According to SevenNet-0 (machine-learned potential), rock-salt NiO (ε_biax = -0.8% in the (001) plane) (remark: not the ground state) has a lowest zone-center optical phonon frequency (negative if imaginary) of 234.9 cm^-1.

According to MACE-MPA-0 (machine-learned potential), Hf3NbMn4 (Pmmm) has a lowest zone-center optical phonon frequency (negative if imaginary) of 74.44 cm^-1.